DFT results

Compound; Symmetry; System; Method; Result
AgHg2BS4; Pmn2_1, #31; point defect Cl(S) (site 3 of 3), 1 in 16; r²SCAN; "computed maximum bandgap in the neighbourhood of the Fermi energy 0.995 eV; computed E_LUMO − E_HOMO 0.000 eV"
Fe3Ir; Pmmn, #59; (100) slab, 4.0 Å film; PBEsol+SOC; electron work function 5.06 eV